DFT results

[a mean-field microkinetic model on RPBE//rev-vdW-DF2 (worse than guessing on published processes)] molybdenum thermal ALD on the Mo(110) surface by alternating MoI4 and SiH4 pulses, doses: 10 Pa for 2 s then 100 Pa for 10 s, with 5 s purges (remark: this model missed its lab check; self-limited growth): net areal density of Mo atoms added per cycle at 200 °C = 13 atoms/nm²
[a mean-field microkinetic model on r2SCAN+rVV10//rev-vdW-DF2 (worse than guessing on published processes)] three-step thermal ALD of Mo3Si with Mo(PF3)6, SiH4 and H2 pulses, in that order, on Si-terminated Mo3Si(110), doses: 10 Pa for 2 s then 100 Pa for 10 s then 100 Pa for 10 s, with 5 s purges (remark: this model missed its lab check; no growth of Mo3Si; that may be false, as this functional puts deposition too far uphill): net areal density of Mo atoms added per cycle at 100 °C = 0.00 atoms/nm², net areal density of Si atoms added per cycle at 100 °C = 0.00 atoms/nm², net areal density of Mo atoms added per cycle at 200 °C = 0.00 atoms/nm², net areal density of Si atoms added per cycle at 200 °C = 0.00 atoms/nm², net areal density of Mo atoms added per cycle at 300 °C = 0.00 atoms/nm², net areal density of Si atoms added per cycle at 300 °C = 0.00 atoms/nm²
[a mean-field microkinetic model on optB88-vdW//rev-vdW-DF2 (worse than guessing on published processes)] thermal ALD of MoSi2 on Si-terminated tetragonal MoSi2(112) from Mo(CO)6, then SiH3CH3, doses: 10 Pa for 2 s then 100 Pa for 10 s, with 5 s purges (remark: this model missed its lab check; the model has no sink for the precursor's carbon, so any that stays limits growth; saturation is unsure, as dense layers rebuild the surface; no growth of MoSi2, with solid C favoured; that may be false, as this functional puts deposition too far uphill): net areal density of Mo atoms added per cycle at 400 °C = 0.00 atoms/nm², net areal density of Si atoms added per cycle at 400 °C = 0.00 atoms/nm²